With rev-vdW-DF2, we obtain for the reaction 12 CoSi2(s) + Co(Me-amd)2(g) → Si3N4(s) + 13 CoSi(s) + 8 SiC(s) + 9 H2(g) (Me-amd: N,N'-dimethylacetamidinate) (remark: this method missed its lab check, putting depositions too far uphill) a Gibbs free energy of reaction at 200 °C and 1 bar partial pressure of each gas of -15.92 eV, a Gibbs free energy of reaction at 300 °C and 1 bar partial pressure of each gas of -16.57 eV and a Gibbs free energy of reaction at 400 °C and 1 bar partial pressure of each gas of -17.21 eV.
With rev-vdW-DF2, we obtain for the NH2 adsorbate on the Si/Ti-terminated Ti5Si3(0001) facet (remark: the program warned about an electronic state) a shortest N–Ti bond length between adsorbate and surface of 2.12 Å and a d_N–H of the adsorbed species of 1.04 Å.
With rev-vdW-DF2, we obtain for the band of the rock of CH3 bonded to Ga (the higher in wavenumber of 2 such; one mode per cell) at the reacting site after the step GaMe3 → GaMe2* + Me* on bare Mo(110) (1.1 nm² cell) (remark: such values missed their lab check in r2SCAN+rVV10; the product may have lower forms) a harmonic vibrational wavenumber ν̃ of 740 cm⁻¹.
Calculations on the aqueous-phase hydrolysis of the Si-N linkage by water in the Si(CH3)2(NH2)-NHSiH3 cluster representing SiCN (3 further explicit waters, in pure water, associative path) with ωB97M-V/SMD//B3LYP-D4 (remark: this method missed its lab check) yield an electronic energy of the entrance-channel complex relative to the separated-reactant asymptote of -32.7 kJ mol⁻¹, an electronic energy of the intermediate adduct with respect to the isolated reactants of -53.2 kJ mol⁻¹, an electronic energy at the second saddle point (breaking Si···N bond, 2 transfers of H) with the separated reactants taken as zero of -0.8 kJ mol⁻¹ and an E_elec(PC) rel. to isolated reactants of -66.4 kJ mol⁻¹.